Calculated properties

Formula & Case & Functional & Remark & Result \\
\hline
amorphous In-Zn oxide (In:Zn = 5:1) & In atom (bonded to 6 O; 3.73 Å from the defect) at interstitial H (charge -1; as H on metal; nearest metals In at 1.8 Å, In at 1.9 Å, In at 2.1 Å, Zn at 3.1 Å and In at 3.4 Å) & LAK on r²SCAN geometries & such values missed their lab check, which had only other elements; a learned potential made the glass; the structure isn't a minimum in HSE06; usually not the lowest form at this charge; the sign means little, as η is near 1 & C_Q (e²qQ/h) of ¹¹⁵In 160 MHz \\
amorphous In-Zn oxide (In:Zn = 2:1) & In atom (bonded to 6 O; 3.16 Å from the defect) at interstitial H (charge -1; as H on metal; nearest metals In at 1.8 Å, In at 1.9 Å, Zn at 2.6 Å, In at 3.2 Å and Zn at 3.5 Å) & LAK on r²SCAN geometries & such values missed their lab check, which had only other elements; a learned potential made the glass; usually not the lowest form at this charge & C_Q (e²qQ/h) of ¹¹⁵In 208 MHz \\
amorphous indium gallium oxide with an atomic In:Ga ratio of 2:1 & In atom (with a share of the trapped electrons; neighbours O at 2.07, 2.19, 2.39, 2.43 and 2.49 Å; nearest metal Ga at 2.71 Å; 2.65 Å from the defect) at interstitial H (charge -1; as a hydroxyl; nearest metals Ga at 2.3 Å, Ga at 2.4 Å, In at 2.6 Å, In at 2.8 Å and Ga at 3.0 Å) & DFT (r2SCAN) & such values missed their lab check, which had only other elements; a learned potential made the glass; it may ionize in a larger cell; metals trap two of the electrons, and in HSE06 such forms are almost never as stable as charge +1; includes a lasting rearrangement of the glass & C_Q (e²qQ/h) of ¹¹⁵In -405 MHz; quadrupolar asymmetry 0.82 \\